1. Hf4Be4AlGe3 [P-6m2]: GGA-PBEsol ΔE_f -0.51 eV/atom
2. RhAsSe [P213]: Meep, on r2SCAN+rVV10 with the gap of HSE06 wire-grid polarizer extinction ratio at 365 nm 49.5 dB, transmission of the wire grid at 365 nm 59 %
3. MgSc5O8 [F-43m]: r2SCAN meta-GGA ρ_ph(300 K) along the best-conducting direction (r2SCAN) 51.57 μΩ·cm, r2SCAN electrical resistivity anisotropy ratio (max/min) 1.00, Ziman resistivity ρ_e-ph at T = 77 K (r²SCAN) 2.47 μΩ·cm, phonon-limited (1/ρ)(dρ/dT) at T = 300 K from r2SCAN 0.473 % per K, r2SCAN Drude scattering time τ at 300 K 15.7 fs, ħω_p (r²SCAN) 2.46 eV
4. Nb6InSn [Pm-3], gap: HSE06: Meep, on PBEsol best focus (BF) difference between two pitches on the photomask 8.9 nm, image contrast of the mask's dense lines 92.7 %
5. K2BiVO6 [Pnma]: HSE06 hybrid DFT calculated VBM–CBM gap 2.83 eV
6. InSiS3 [P-31m]: r2SCAN+rVV10 bulk modulus K 36 GPa
7. hexagonal Li2O2 [P63/mmc]: r2SCAN+rVV10 modulus of rigidity 60 GPa, elastic modulus 146 GPa
8. UCo [I213]: r2SCAN meta-GGA bulk modulus K 211 GPa
9. MnCd2 [Immm]: r2SCAN meta-GGA volume 19.2 Å³ per atom
10. Tl2Pb2Cu2GeSiO8 [P21]: r2SCAN+U magnetic moment per atom 0.00 Bohr magnetons per atom
11. RbHf6(CN2)2F21 [Cm]: r2SCANh volume 15.6 Å³ per atom
12. L12 Cu3Al: r2SCAN meta-GGA RMS Fermi velocity v_F,rms 11.69 10⁵ m/s, Drude plasma frequency for E ∥ a 9.18 eV, plasma frequency along the b axis 9.18 eV, plasma frequency ω_p along c 9.18 eV
13. La2CuScO6 [P21/c]: r2SCAN+U calculated E_P at the smallest direct gap 0.11 eV, calculated blueshift of the optical absorption onset from the electronic band gap 0.07 eV, birefringence Δn at 589 nm 0.391, 589 nm refractive index 2.14
14. ClF [I4mm], (103) slab: r2SCAN+rVV10 (remark: perhaps lowered by a distortion) surface energy γ 0.07 J m-2
15. Fe2GeS4 [I-42m]: HSE06 hybrid DFT calculated smallest direct band-gap energy E_g,dir 2.71 eV; vs measured: Fe2GeS4 (Pnma): band gap = 1.36 eV (direct)
16. Tl2CuCdScTe4 [P3m1], temperature: 600, bands: hse06, carriers: holes, doping: 19: AMSET without the carriers' screening of phonons (r2SCAN's bands fitted to HSE06's, with spin-orbit coupling) AMSET-calculated hole mobility μ_h at 600 K 17 cm²/Vs, AMSET-calculated p-type mobility at 600 K along the axis with the second-highest mobility 19 cm²/Vs, fraction of hole scattering due to polar phonons in the pure crystal at 600 K 94 %, hole POP scattering rate at 600 K (undoped crystal) 202.3 per ps, hole mobility at p = 10¹⁹ cm⁻³ and 600 K (AMSET) 17 cm²/Vs, electrical conductivity σ computed with AMSET for 10¹⁹ cm⁻³ hole doping at 600 K 26 S/cm